Computed values

B segregant at the N-terminated Cu(111)/WC-type TaN(0001) coincidence interface, energetically preferred site, 0.66 nm² of interface per solute atom, 4:3 surface cells matched at 30°, mismatch strain of -0.6% and -0.6% taken up by TaN by r2SCAN meta-GGA (remark: an idealized interface, with no sites tried inside the TaN) -> distance between the boron solute and its closest nitrogen neighbor 1.50 Å, Bader charge of solute B 2.01 e, volume of the Voronoi polyhedron around the B solute 7.9 Å³